Calculated properties

Task: estimate the RPBE ΔSCF on r2SCAN+rVV10 geometries result for a Si atom (in H5NSi3; bonded to 2 H and N, and to 3 Co of the surface; one of 2 alike) of reacted trisilylamine (split into H8NSi3 (on Co) and H (on Co)) on bare Co(0001) (coverage 1.19 per nm²) (remark: its lab check passed, but had no case like this; other products may be lower).
Answer: Si 2p3/2 binding energy (referenced to the Fermi level, calibrated to one measured line) 100.08 eV

Q: What does r²SCAN give for an O atom (bonded to 3 In and 1 Ga at 1.94 to 2.46 Å) in amorphous In-Ga-Zn oxide (In:Ga:Zn = 1:2:1) (defect-free, quenched sample 4) (remark: such values missed their lab check; a learned potential made the glass)?
A: The nuclear quadrupole coupling constant C_Q of ¹⁷O is 2.64 MHz and the electric field gradient asymmetry parameter is 0.63.

Task: estimate the r2SCAN+rVV10 result for a single layer of Ga2Se3 adopting an α-In2Se3-type lattice (at -1% biaxial strain, uniform polarization reversal at fixed lattice, starting with the fourfold metal below and sixfold above, s is the path length over all atoms) (remark: not checked against measurements).
Answer: change in electrostatic potential from the vacuum below to the vacuum above at s = 2.23 Å along the path 0.00 V

Task: estimate the RPBE//rev-vdW-DF2 result for the reaction Mo((CH3)3CN)2(N(CH3)2)2* → Mo((CH3)3CN)(N(CH3)2)2* + (CH3)3CN* on Mo(110) precovered with 9.1 O per nm² (1.75 nm² cell) (remark: the clean surface's cell may differ in width).
Answer: transition-state energy relative to that on the clean surface, both referenced to the gas phase 2.39 eV

Task: estimate the PBE0-D3(BJ) result for gaseous [B(iBu)3]2.
Answer: permanent dipole moment 0.29 D, E(HOMO) -7.81 eV, calculated H-L gap 7.40 eV, ZPE correction to the electronic energy 1942.2 kJ/mol, S° at T = 298 K 910 J/(mol K) and harmonic frequency of the mode with the highest IR intensity 3113 1/cm

Task: estimate the B3LYP-D4/C-PCM result for the first intermediate in the aqueous cleavage of the Si-N bond of Si(NH2)3-NHSiF3 (a cluster model of silicon nitride) by HF with H3O⁺ (3 further explicit waters, etchant at 1 mol/L, its parts already together, associative path; at this point: adduct).
Answer: length of the Si–N bond to the leaving group 1.738 angstrom, new Si–O bond length 1.821 angstrom and angle between the newly formed bond and the leaving-group bond 90 deg

Task: estimate the r²SCAN result for AlNiLu [P-62m, no. 189] (r2SCAN structure).
Answer: specific Sharvin conductance, (0001) plane 0.797 ×10¹⁵ S/m², specific Sharvin conductance, (10-10) plane 0.443 ×10¹⁵ S/m², specific Sharvin conductance, (11-20) plane 0.452 ×10¹⁵ S/m² and specific Sharvin conductance, (10-11) plane 0.777 ×10¹⁵ S/m²

Task: estimate the r2SCAN-D4//ωB97X-D3(BJ) result for electron ionization of gaseous SiH(OH)3 with neutral loss of SiH(OH)2 to leave OH⁺ and 2 free electrons (remark: not checked against measurements).
Answer: thermodynamic threshold (T = 0 K) 18.53 eV

Q: What does B2GP-PLYP-D3(BJ)//ωB97X-D3(BJ) give for the gas-phase dissociation IrI4 → IrI3 + I (remark: not checked against measurements; a ground state's spin is unsure)?
A: The energy required to break the bond at T = 0 K is 2.13 eV.

Q: What does ωB97M-V//ωB97X-D3(BJ) give for loss of OH from gas-phase Sr(OH)2⁺ to form Sr(OH)⁺ (remark: not checked against measurements)?
A: The energy of dissociation at 0 K is 1.09 eV.

Task: estimate the harmonic transition-state theory on r2SCAN+rVV10//rev-vdW-DF2 result for the reaction MoCl5* + SiI3* → MoCl4* + SiClI3* on Si-terminated tetragonal MoSi2(112) (remark: the same calculation in rev-vdW-DF2 missed its lab check on barriers; an adsorbate has partly split; close to its periodic image, so may depend on the cell's size; a much lower path may exist; only an estimate, as no saddle converged; further bonds break past the saddle).
Answer: lg(k_rev/s⁻¹) at 300 °C, site-normalised, unit coverages -2.0

Task: estimate the RPBE//rev-vdW-DF2 result for Ru(CH3C(CH2)C(CH2)CH2) adsorbed on Ru/Si-terminated CsCl-type RuSi(110) (remark: the same calculation in rev-vdW-DF2 missed its lab check).
Answer: energy of formation from Ru(s), CH4(g) and H2(g) 7.58 eV

Task: estimate the DD-PBE0 result for Si self-diffusion along the Σ9 (221)[1-10] symmetric tilt grain boundary in diamond-cubic Si (charge 0) (remark: not checked against measurements; a lower path may exist).
Answer: self-interstitial migration barrier along [1-10] (Si) 0.48 eV and self-interstitial migration barrier along [11-4] (Si) 1.25 eV

Q: What does HSE06 on r2SCAN geometries give for an In atom (bonded to 6 O; to 5 O without the defect; 2.87 Å from the defect) at interstitial H (charge -1; as a hydroxyl; nearest metals In at 2.7 Å, In at 2.9 Å, In at 2.9 Å, In at 3.0 Å and In at 3.2 Å) in amorphous form of In2O3 (remark: such values missed their lab check, which had only other elements; a learned potential made the glass; the structure isn't a minimum in HSE06; it may ionize in a larger cell; metals trap two of the electrons, and in HSE06 such forms are almost never as stable as charge +1; includes a lasting rearrangement of the glass; the sign means little, as η is near 1)?
A: The quadrupole coupling constant C_Q of ¹¹⁵In is 115 MHz.

Task: estimate the RPBE ΔSCF on r2SCAN+rVV10 geometries result for a Cl atom (in Cl4Ta; bonded to Ta) of reacted TaCl5 (split into Cl4Ta (on W) and Cl (on W)) on pristine W(110) (coverage 0.88 per nm²) (remark: its lab check passed, but had no case like this; other products may be lower).
Answer: Cl 2p3/2 binding energy (referenced to the Fermi level, calibrated to one measured line) 198.49 eV

Task: estimate the PBE0-D3(BJ)//ωB97X-D3(BJ) result for the gas-phase dissociative electron attachment e⁻ + SnMe2(SiH3) → SnMe(SiH3) + CH3⁻ (remark: not checked against measurements).
Answer: thermodynamic threshold (T = 0 K) 1.90 eV